First-principles data

Crystal	Space group	System	Functional	Remark	Result
scheelite LuNbO4	I41/a	-	DFT-PBEsol	-	E_f -3.20 eV atom⁻¹
Mg5SSe4	Immm	(010) surface, 8.1 Å film	HLE17	-	IP 6.47 eV
Co2AgSn4	R-3m	(10-11) surface, 10.7 Å film	DFT-HSE06	doubtful: it includes the strain energy of another functional's geometry	γ_surf 1.01 J/m^2
Zr2TiCo6P6	Fmmm	-	DFT-r2SCAN	-	E_f -0.87 eV atom⁻¹